rhombohedral NiS(10-11) on tetragonal PbF4(001) by r2SCAN+rVV10 (remark: this method failed a lab check: work of separation) -> work of separation 1.15 J/m²
orthorhombic CaPtO3(010) on monoclinic La2SiO5(10-1) by r2SCAN+rVV10 -> work of separation 1.46 J/m², minimum interfacial distance 2.23 Å, interface dipole (ID) -2.54 eV
Al0.1875Ga0.8125N/Al0.5Ga0.5N on Al0.1875Ga0.8125N(10−10) by HSE06+SOC -> band offset CBM(Al0.5Ga0.5N) − CBM(Al0.1875Ga0.8125N) 0.325 eV, calculated energy gap of Al0.1875Ga0.8125N 3.62 eV, calculated energy gap of Al0.5Ga0.5N 4.11 eV
orthorhombic TlI(001) on monoclinic Ag2SiS3(001) by r2SCAN+rVV10 -> work of separation 0.403 J/m², minimum interfacial distance 2.85 Å, interface dipole (ID) -0.428 eV
cubic Si(111) covered by rhombohedral IrF3(0001) by r2SCAN+rVV10 with HSE06 band edges -> band offset VBM(IrF3) − VBM(Si) -0.936 eV, band offset CBM(IrF3) − CBM(Si) 1.18 eV
W(110) on BaF2(111) (fluorite structure) by r2SCAN+rVV10 with HSE06 band edges -> n-type Schottky barrier 3.53 eV
cubic Ag(111) on rhombohedral IrF3(0001) by r2SCAN+rVV10 -> minimum interfacial distance 2.35 Å, interface dipole (ID) -2.04 eV
Co(0001)/B-type pentoxide-type Ta2O5(111) by r2SCAN+rVV10 -> equilibrium interfacial distance d_0 1.64 Å